Calculated properties

| crystal | functional | remark | diffusion barrier of interstitial O along [1-10] [eV] | diffusion barrier of interstitial O along [55-2] [eV] |
|---|---|---|---|---|
| O diffusion along the Σ27 (115)[1-10] symmetric tilt grain boundary in fcc Cu | r2SCAN meta-GGA | this method missed its lab check | 0.39 | 1.27 |